DFT results

Crystal	Symmetry	Case	Method	Result
Ag2SnBr6	Fm-3m	-	PET-OMAD-S (machine-learned potential)	lowest optical phonon at the zone centre (negative if imaginary) -88.33 cm⁻¹
MgPtAgGa	F-43m	-	PET-OMAD-S (machine-learned potential)	lowest optical phonon at the zone centre (negative if imaginary) 113.9 cm⁻¹
NbWTe4	-	freestanding sheet	DFT (PBE)	lowest optical phonon at the zone centre (negative if imaginary) 66.43 cm⁻¹
K5NaSe3	P-62m	-	PET-OMAD-S (machine-learned potential)	lowest optical phonon at the zone centre (negative if imaginary) -31.00 cm⁻¹
SrPbPI	Pmm2	on the lattice of BaPbPI	DFT (PBE)	lowest optical phonon at the zone centre (negative if imaginary) 12.90 cm⁻¹
L12 TiPt3	Pm-3m	-2.4% biaxial strain in the (001) plane	MACE-MPA-0 (machine-learned potential)	lowest optical phonon at the zone centre (negative if imaginary) 111.3 cm⁻¹
B2AlAsSb2	P3m1	-	DFT (PBEsol)	lowest optical phonon at the zone centre (negative if imaginary) 67.97 cm⁻¹
AgAl3	P4/mmm	on the lattice of CoAl3	EAM (force field)	lowest optical phonon at the zone centre (negative if imaginary) 125.1 cm⁻¹
HfZrCuP	P21/m	-	MACE-MPA-0 (machine-learned potential)	lowest optical phonon at the zone centre (negative if imaginary) 91.26 cm⁻¹
CoZnTe2	R-3m	-	MACE-MPA-0 (machine-learned potential)	lowest optical phonon at the zone centre (negative if imaginary) 59.27 cm⁻¹
SnCdS2	Pm	on the lattice of SnZnS2	rVV10	lowest optical phonon at the zone centre (negative if imaginary) 38.38 cm⁻¹
ScCu4In3O8	C2/m	-	MACE-MPA-0 (machine-learned potential)	lowest optical phonon at the zone centre (negative if imaginary) 57.45 cm⁻¹
KLaTi2O6	P4/mmm	-	DFT (PBE)	lowest optical phonon at the zone centre (negative if imaginary) -112.6 cm⁻¹; mean electronic relative permittivity 6.435
K5PS4Cl2	Amm2	on the lattice of Ag5PS4Cl2	DFT (PBEsol)	lowest optical phonon at the zone centre (negative if imaginary) -100.0 cm⁻¹; mean electronic relative permittivity 3.757; long-wavelength refractive index (mean over directions) 1.938
Hf2ZrSe6	P-3m1	+0.8% biaxial strain in the (0001) plane	SevenNet-0+D3(BJ) (machine-learned potential)	lowest optical phonon at the zone centre (negative if imaginary) 18.43 cm⁻¹
Pb2SnTiO6	R3m	+2% biaxial strain in the (0001) plane	DFT (PBE)	lowest optical phonon at the zone centre (negative if imaginary) -84.12 cm⁻¹; mean electronic relative permittivity 6.658; long-wavelength refractive index (mean over directions) 2.580; birefringence (extraordinary less ordinary index) -0.060